FeNi6Ge (space group P4/mmm), +1.6% uniaxial strain along [001], other dimensions held by MACE-MPA-0 (machine-learned potential) => ΔE vs. the undeformed cell 2.239 meV/atom, applied uniaxial stress (σ > 0 for tension) 3.891 GPa
monoclinic Al₂InGa₅As₇Sb (space group Pm), -0.5% uniaxial strain parallel to [001] by DFT-PBEsol => ΔE vs. the undeformed cell 0.226 meV/atom, applied uniaxial stress (σ > 0 for tension) -0.555 GPa
V3PdCu (space group I4mm), -3% biaxial strain in the (001) plane by PET-OMat-S (machine-learned potential) => ΔE vs. the undeformed cell 14.92 meV/atom, mean biaxial stress (tension positive) -5.626 GPa
orthorhombic In₇GaP₂As₆ (space group Pmm2), +1% biaxial strain parallel to (001) by DFT-r2SCAN => ΔE vs. the undeformed cell 1.398 meV/atom, mean biaxial stress (tension positive) 0.839 GPa
monoclinic cesium bismuth telluride (space group C2/m), +2% biaxial strain parallel to (100) by PET-OMAD-S (machine-learned potential) => ΔE vs. the undeformed cell 4.552 meV/atom, mean biaxial stress (tension positive) 0.971 GPa
triclinic Rb₂TeSeS₄ (space group P1), under uniaxial strain of +2.4% in the [001] direction, other dimensions fixed by PET-OMat-S (machine-learned potential) => ΔE vs. the undeformed cell 1.045 meV/atom, applied uniaxial stress (σ > 0 for tension) 0.404 GPa
cubic Ni₃AgIn₄ (space group Im3̄m), under +1.5% shear between [001] and [110] by PET-OMAD-S (machine-learned potential) => ΔE vs. the undeformed cell 0.553 meV/atom, τ 0.746 GPa
corundum-type indium oxide, under +6.75% shear between [11̄00] and [112̄0] by PET-MAD-S 1.6 (machine-learned potential) => ΔE vs. the undeformed cell 12.71 meV/atom, τ 4.747 GPa
antiperovskite Ca3SnO (space group Pm-3m), +1.5% biaxial strain in the (110) plane, other dimensions held by DFT-r2SCAN => ΔE vs. the undeformed cell 4.354 meV/atom, mean biaxial stress (tension positive) 2.192 GPa
trigonal Sn₄Si₃Ge (space group P3m1), -0.75% biaxial strain parallel to (0001) by GFN1-xTB (tight binding) => ΔE vs. the undeformed cell 1.124 meV/atom, mean biaxial stress (tension positive) -0.868 GPa
Cd3Zn2Te5 (space group Cm), +1.6% biaxial strain in the (100) plane, other dimensions held by PET-OMAD-S (machine-learned potential) => ΔE vs. the undeformed cell 4.883 meV/atom, mean biaxial stress (tension positive) 1.481 GPa
AgGaTe2 (space group I-42d), +1% uniaxial strain along [110], other dimensions held by DFT-PBEsol => ΔE vs. the undeformed cell 0.661 meV/atom, applied uniaxial stress (σ > 0 for tension) 0.773 GPa
monoclinic RbLi₃S₂ (space group C2/m), +0.75% biaxial strain parallel to (100) by DFT-PBEsol => ΔE vs. the undeformed cell 0.199 meV/atom, mean biaxial stress (tension positive) 0.360 GPa
tetragonal Ba₂HfTaO₆ (space group P4/mmm), -1% biaxial strain parallel to (110) by MACE-MPA-0 (machine-learned potential) => ΔE vs. the undeformed cell 2.861 meV/atom, mean biaxial stress (tension positive) -3.230 GPa
epsilon-cobalt monosilicide, +1% uniaxial strain parallel to [111] by OFR2 => ΔE vs. the undeformed cell 0.910 meV/atom, applied uniaxial stress (σ > 0 for tension) 3.187 GPa
trigonal Zr₂PtS₆ (space group P3̄1m), +1% biaxial strain parallel to (0001) by vdW-DF3-opt1 => ΔE vs. the undeformed cell 1.533 meV/atom, mean biaxial stress (tension positive) 1.203 GPa